Computed values

LiPbTeF (P4/nmm) by PBEsol => volume 21.4 Å3/atom